BiAgSBr₂ (space group Cmcm); B3LYP; calculated widest gap near the Fermi level: 1.946 eV; calculated gap between filled and empty levels: 1.946 eV
indium monosulfide (space group Pnnm), zirconium-on-indium substitution, 1 out of 16; HSE06 (remark: doubtful: it relaxed to a cell whose proportions differ from the given one's by over 8%); calculated widest gap near the Fermi level: 1.376 eV; calculated gap between filled and empty levels: 0.000 eV; vs measured: undoped InS (β, orthorhombic, Pnnm): band gap = 2.07 eV (indirect)
Sn₃GeSi₂ (space group I-4m2), neutral interstitial oxygen atom, 30-atom supercell; HISS (remark: doubtful: the k-mesh, or the interpolation on it, may be too coarse); calculated widest gap near the Fermi level: 1.172 eV; calculated gap between filled and empty levels: 1.172 eV
akimotoite (magnesium metasilicate) (space group R-3); DSH; calculated widest gap near the Fermi level: 10.14 eV; calculated gap between filled and empty levels: 10.14 eV; vs measured: MgSiO3 (enstatite, Pbca): band gap = 8.8 eV (300 K, normal-incidence specular reflectance)
Ir₂VTaGe₂ (space group Pm), neutral iridium-on-tantalum antisite defect (site 2 of 4), 48-atom supercell; HSE06; calculated widest gap near the Fermi level: 0.861 eV; calculated gap between filled and empty levels: 0.861 eV
tellurium tetrabromide (space group C2/c), neutral vacancy on the bromine sublattice (1-fold site), 30-atom supercell; DD-r²SCANH (remark: doubtful); calculated widest gap near the Fermi level: 2.237 eV
Mo₃W₂Se₁₀, tantalum-on-molybdenum substitution (site 3 of 3) in a sheet, x_Ta = 16.7%; LDA; calculated widest gap near the Fermi level: 1.407 eV; calculated gap between filled and empty levels: 0.000 eV
KMg2Cd2As3 (space group R-3m); r2SCAN; calculated widest gap near the Fermi level: 0.611 eV; calculated gap between filled and empty levels: 0.611 eV